Computed values

| Compound | Space group | Functional | Result |
|---|---|---|---|
| Ba5Ga2Al3Pb | No. 187 | r2SCAN meta-GGA | Al 3p electron count per atom (filled states) 2.5; band center ε_3p − EF of occupied Al states -2.51 eV; Pb 6s electron count per atom (filled states) 1.8; band center ε_6s − EF of occupied Pb states -7.66 eV; Pb 6p electron count per atom (filled states) 4.3; band center ε_6p − EF of occupied Pb states -0.83 eV |
| BaHoCo4O7 | No. 36 | r²SCAN+U | Ba 5p electron count per atom (filled states) 5.9; DOS-weighted average of E − E_VBM over occupied Ba 5p states -12.19 eV; Ho 5d electron count per atom (filled states) 1.2; DOS-weighted average of E − E_VBM over occupied Ho 5d states -3.60 eV; Co 3d electron count per atom (filled states) 7.1; DOS-weighted average of E − E_VBM over occupied Co 3d states -3.17 eV |
| La2GeSi2 | Cmcm | r2SCAN meta-GGA | La 5d electron count per atom (filled states) 2.2; band center ε_5d − EF of occupied La states -2.31 eV; La 4f electron count per atom (filled states) 0.2; band center ε_4f − EF of occupied La states -1.68 eV; Ge 4s electron count per atom (filled states) 1.3; band center ε_4s − EF of occupied Ge states -8.65 eV |
| YMnW2O8 | No. 2 | r²SCAN+U | Y 4d electron count per atom (filled states) 1.1; DOS-weighted average of E − E_VBM over occupied Y 4d states -5.59 eV; Mn 3d electron count per atom (filled states) 5.1; DOS-weighted average of E − E_VBM over occupied Mn 3d states -3.67 eV; W 5d electron count per atom (filled states) 3.1; DOS-weighted average of E − E_VBM over occupied W 5d states -6.32 eV |
| Gd3NSe3 | No. 62 | r2SCAN meta-GGA | Se 4p electron count per atom (filled states) 4.7; DOS-weighted average of E − E_VBM over occupied Se 4p states -2.14 eV |
| NbNi9Sn2 | No. 123 | r2SCAN meta-GGA | Nb 4d electron count per atom (filled states) 4.3; band center ε_4d − EF of occupied Nb states -3.76 eV; Ni 3d electron count per atom (filled states) 8.9; band center ε_3d − EF of occupied Ni states -2.21 eV; Sn 5s electron count per atom (filled states) 1.4; band center ε_5s − EF of occupied Sn states -8.88 eV |
| YbOCl | No. 166 | r²SCAN+rVV10 | Yb 5d electron count per atom (filled states) 1.2; DOS-weighted average of E − E_VBM over occupied Yb 5d states -2.97 eV; Yb 4f electron count per atom (filled states) 13.1; DOS-weighted average of E − E_VBM over occupied Yb 4f states -1.58 eV; O 2p electron count per atom (filled states) 4.9; DOS-weighted average of E − E_VBM over occupied O 2p states -2.43 eV |
| ordered Mg0.5Zn0.5O | No. 166 | r2SCAN meta-GGA | Zn 3d electron count per atom (filled states) 9.8; DOS-weighted average of E − E_VBM over occupied Zn 3d states -6.18 eV; O 2p electron count per atom (filled states) 5.4; DOS-weighted average of E − E_VBM over occupied O 2p states -1.99 eV |